Compound; Case; Functional; Remark; Result
reaction Ru(chd)(CO)* → Ru(chd)* + CO* on Al/Ru-terminated RuAl(110); chd: 1,3-cyclohexadiene; rev-vdW-DF2; -; "stretched Ru-C bond length in the TS geometry (bond breaking) 2.80 Å; modulus of the imaginary harmonic frequency of the transition structure on a rigid slab 112 cm⁻¹; transition-state net Bader charge of the adsorbate -0.69 e; ZPVE correction to the forward barrier height -0.01 eV"
reaction Ru(Me-amd)2(CO)2* → Ru(Me-amd)2(CO)* + CO* on Ru(0001); Me-amd: N,N'-dimethylacetamidinate; rev-vdW-DF2; the barrier may be far too high, as the path may not begin at the reactant's lowest pose; "stretched Ru-C bond length in the TS geometry (bond breaking) 2.19 Å; modulus of the imaginary harmonic frequency of the transition structure on a rigid slab 41 cm⁻¹; ZPVE correction to the forward barrier height -0.04 eV"